{"compound": "SrCaSb4", "space_group": "Pm", "method": "r2SCAN", "magnetization M [μB/atom]": 0.0}
{"compound": "tetragonal Cd5OS4", "space_group": "#119", "method": "r2SCAN", "magnetization M [μB/atom]": 0.0}
{"compound": "trigonal RbAu3Se2", "space_group": "#164", "method": "r²SCANh", "magnetization M [μB/atom]": 0.0}
{"compound": "monoclinic Cd2InTaO6", "space_group": "#14", "method": "HSE06", "magnetization M [μB/atom]": 0.0}
{"compound": "monoclinic BiAsPoO2", "space_group": "#14", "method": "r²SCAN+rVV10", "magnetization M [μB/atom]": 0.0}
{"compound": "alpha-BeSO4", "method": "HSE06", "magnetization M [μB/atom]": 0.0}
{"compound": "cubic perovskite BaPbO3", "method": "r2SCAN", "magnetization M [μB/atom]": 0.0}
{"compound": "LaNiP", "space_group": "P63/mmc", "method": "PBE", "magnetization M [μB/atom]": 0.0}
{"compound": "monoclinic WMoF6", "space_group": "#14", "method": "r2SCAN", "magnetization M [μB/atom]": 0.0}
{"compound": "hexagonal Lu3Rh3As2", "space_group": "#189", "method": "r2SCAN", "magnetization M [μB/atom]": 0.0}
{"compound": "hexagonal ThU2Se3S3", "space_group": "#189", "method": "r2SCAN", "magnetization M [μB/atom]": 0.0}
{"compound": "tetragonal Ni3Os2Ir4", "space_group": "#123", "method": "r2SCAN", "magnetization M [μB/atom]": 0.1}
{"compound": "TlAuTe2", "space_group": "P4/mbm", "method": "PBE", "magnetization M [μB/atom]": 0.0}
{"compound": "orthorhombic CdGeN2", "space_group": "#26", "method": "HSEsol", "magnetization M [μB/atom]": 0.0}
{"compound": "rhombohedral NaMnCrCl6", "space_group": "#146", "method": "r2SCAN", "magnetization M [μB/atom]": 0.9}
{"compound": "rhombohedral GeI3Cl", "space_group": "#160", "method": "r²SCAN+rVV10", "magnetization M [μB/atom]": 0.0}
{"compound": "monoclinic U2TiO6", "space_group": "#13", "method": "r2SCAN", "remark": "the magnetic order is undecided", "magnetization M [μB/atom]": 0.4}
{"compound": "trigonal MgPtTe2Br2", "space_group": "#156", "method": "r²SCAN+rVV10", "magnetization M [μB/atom]": 0.0}
{"compound": "tetragonal Ca4Ga3", "space_group": "#129", "method": "r2SCAN", "magnetization M [μB/atom]": 0.1}
{"compound": "rhombohedral AuCrO2", "space_group": "#166", "method": "r2SCAN", "magnetization M [μB/atom]": 0.0}
{"compound": "tetragonal Zn2SiS4", "space_group": "#121", "method": "r2SCAN", "magnetization M [μB/atom]": 0.0}
{"compound": "KGa(CN2)2", "space_group": "C2/m", "method": "r2SCAN", "magnetization M [μB/atom]": 0.0}
{"compound": "Gd2MoO6", "space_group": "Ccce", "method": "r²SCAN+rVV10", "magnetization M [μB/atom]": 0.0}
{"compound": "orthorhombic GdLuO3", "space_group": "#62", "method": "PBE", "magnetization M [μB/atom]": 0.0}
{"compound": "tetragonal Cu2MgSiTe4", "space_group": "#111", "method": "HSEsol", "magnetization M [μB/atom]": 0.0}
{"compound": "Na10Ba2O7", "space_group": "Cm", "method": "PBEsol", "magnetization M [μB/atom]": 0.0}
{"compound": "tetragonal Fe2Co3NiSi2", "space_group": "#115", "method": "r2SCAN", "magnetization M [μB/atom]": 1.4}
{"compound": "orthorhombic CePtAl4", "space_group": "#63", "method": "r2SCAN", "magnetization M [μB/atom]": 0.0}
{"compound": "monoclinic U3Pt3Ga8", "space_group": "#12", "method": "r2SCAN", "magnetization M [μB/atom]": 0.0}
{"compound": "KAlSe2", "space_group": "I-42d", "method": "r²SCAN+rVV10", "magnetization M [μB/atom]": 0.0}
{"compound": "tetragonal Al4BAs5", "space_group": "#82", "method": "HSEsol", "magnetization M [μB/atom]": 0.0}
{"compound": "trigonal CsKNaSb", "space_group": "#164", "method": "PBE", "magnetization M [μB/atom]": 0.0}